Within r2SCAN+rVV10, I substituting for Se (site 2 of 2) in Pb6SSe2Te3 in P3m1 (1 in 8) (remark: doubtful) is found to have a substitution energy of 0.36 eV.